First-principles data

DFT-PBE gives a (0001) slab of ordered Mg0.75Cd0.25 (around 10 Å in thickness) a workfunction of 3.90 eV.
DFT-PBE predicts that the (001) surface of WGeSi (space group Cmcm) (4.6 Å film) has a workfunction of 4.93 eV.